Computed values

Hf2TiO6 [Cc] / r2SCAN meta-GGA / volume: 10.9 Å³ per atom
AgCuS (silver copper sulfide) [No. 63] / r2SCAN meta-GGA / ρ: 6.14 g/cm^3 / E_compound − E_competing phases: 17 meV/atom / atomization energy per atom: 3.42 eV/atom; vs expt.: density 6.26 g/cm³ (stromeyerite)